Computed values

Task: estimate the ωB97M-V/C-PCM//B3LYP-D4 result for the aqueous cleavage of the P-O bond of PO(OH)2-OSi(OH)3 (a cluster model of phosphosilicate glass) by F⁻ (with 3 extra explicit water molecules and 1 M etchant, via an associative route) (remark: this method missed its lab check; the change with temperature is unreliable).
Answer: log10 of the Eyring rate constant per bond (s⁻¹) at 80 °C and 1 M etchant -3.5

Q: What does ωB97M-V/SMD//B3LYP-D4 with 12 explicit outer waters give for the aqueous [Ni(C2H4NO2)(H2O)4]⁺ ion (octahedral, triplet, ligand bound by 1 amine N and 1 carboxyl O; ligand, in any protonation state: glycinate)?
A: The total intrinsic atomic orbital (IAO) charge on the outer waters is 0.25 e.

Q: What does r2SCAN+rVV10 give for the ligand transfer O* + SF4 → O-SF3* + F*, which hands F to a top Mo atom (originally bonded to 6 O) on MoO3(010) (α phase, bare surface) (1.29 nm² surface cell) (remark: the slab may be too thin)?
A: The zero-point energy contribution to the activation energy from the adsorbed state is 0.00 eV, the ZPE(TS) − ZPE(separated reactants) is 0.02 eV, the zero-point energy correction to the pre-reaction adsorption energy is 0.02 eV and the reaction ZPE change, ΔZPE_rxn (product minus separated reactants) is 0.03 eV.

Task: estimate the r2SCAN+rVV10 result for butanethiol adsorbed on bare Cu(110) (1.08 nm² cell).
Answer: shortest S–Cu distance between the molecule and the surface (S in the molecule, Cu in the surface) 2.25 Å and total Bader charge of the adsorbed molecule -0.01 e